Computed values

formula  space group  system  functional  remark  electron band mass [mₑ]
W2Se3Te  P3m1  -0.5% biaxial strain in the (0001) plane  rev-vdW-DF2  -  0.46
CaZnBr4  P2/m  -  LDA  -  0.37
tetragonal lead titanate  -  -1.5% [001] uniaxial strain  PBE  doubtful: it relaxed to a cell whose proportions differ from the given one's by over 8%  0.94
In3Ga2P5  I-4m2  -  LAK  -  0.12
zinc metasilicate (ZnSiO3)  Imm2  -  PBEsol  -  0.33
WMoO6  Pmm2  +0.75% [001] uniaxial strain  PBE+rVV10L+U  doubtful  0.26
MgCdPb2O4  Pm  [001]–[010] shear strain: +3.6%  PBE  -  0.60
PbSnI6  R3  -  rev-vdW-DF2  -  0.87
Hf4SO7  P1  +1% [010] uniaxial strain  LDA  doubtful  1.63
GeSi2N4  Pm  +0.5% [100] uniaxial strain  GFN1-xTB (tight binding)  doubtful  1.29
rock-salt MgS  Fm-3m  -1% biaxial strain in the (001) plane  WC  -  0.35
YInBN3  I4mm  -  mBJ  -  0.41
tin(IV) fluoride (SnF4)  I4/mmm  under an applied pressure of 2 GPa  PBE+D3(BJ)  -  0.58
Li2ZrWO6  R3  -  PBE  doubtful  1.34
Pb3GeSe4  Cm  under an applied pressure of 3 GPa  vdW-DF-cx  -  0.19
W4Se5Te3  Cm  -  rVV10  doubtful  0.42